DFT results

Crystal  Space group  System  Method  Remark  Result  experimental value
cadmium oxide CdO  No. 87  uniaxial [100] strain of +1.2%  HSE  -  calculated VBM–CBM gap 1.6 eV  unstrained CdO (phase not stated): band gap = 0.84 eV (100 K, indirect, thermoreflectance)
ordered In0.75Ga0.25Te  No. 160  -  MACE-MPA-0+D3(BJ) (machine-learned potential)  -  G_Hill 12.33 GPa; VRH Young's modulus 30.46 GPa; C11 53.04 GPa; C12 18.80 GPa; C13 7.57 GPa; C33 20.91 GPa  -
Ba4Te3O  No. 221  -  PET-MAD-S 1.6+D3(BJ) (machine-learned potential)  -  G_Hill 23.17 GPa; VRH Young's modulus 56.85 GPa; C11 86.06 GPa; C12 9.02 GPa; C44 16.28 GPa; ν_VRH 0.227  -
CsRb3S2  P-4m2  -  HSE  -  calculated direct gap E_g,dir 2.893 eV; hole eff. mass (directional harmonic avg.) 2.240 m_e  -
ordered GaP0.2Sb0.8  No. 160  -  GGA-PBEsol  -  mean atomic volume 27 Å3/atom  -
ordered HfS1.25Te0.75  No. 6  uniaxial [100] strain of +0.8%  rVV10  -  lowest optical phonon frequency at Γ (imaginary shown as negative) 18.40 cm-1  -
copper zirconium germanide CuZrGe  No. 139  -  r²SCAN+SOC  -  mean atomic volume 16 Å3/atom  -
LuScAs2O8  I-4m2  +4.5% shear strain between [001] and [100]  PET-MAD-S 1.6 (machine-learned potential)  -  strain energy per atom 5.956 meV atom⁻¹; shearing stress 3.503 GPa  -
Bi6S2Se2Te5  No. 12  -  HSE06+D3(BJ)  -  calculated direct gap E_g,dir 1.004 eV  -
scandium yttrium nitride ScYN2  No. 59  -  PET-OMAD-S (machine-learned potential)  -  formation enthalpy -1.9 eV per atom  -
intermetallic BaCaZnAu2  No. 119  -  HSE  -  density of states within about 0.2 eV of the Fermi energy 0.509 states/eV per atom  -
L12 PtPd3  -  -3% biaxial strain parallel to (001), zero out-of-plane strain  r²SCAN  without LO-TO splitting  ω_max(Γ) 251 cm-1  -
ordered AlP0.5As0.5  No. 160  -  SCAN  -  formation enthalpy -0.7 eV per atom  -
sodium lithium vanadium oxide NaLi2VO4  No. 121  -  PET-MAD-S 1.6 (machine-learned potential)  -  lowest optical phonon frequency at Γ (imaginary shown as negative) 134.3 cm-1  -
magnesium indium oxide MgIn2O4  No. 227  constrained to the CdIn2O4 lattice  M05  -  calculated VBM–CBM gap 4.1 eV  -
intermetallic TiNbNi  No. 107  -  r²SCAN  -  (ρλ)_ab 11.87 10⁻¹⁶ Ω m²; ρ_0 × λ (∥ c) 14.03 10⁻¹⁶ Ω m²  -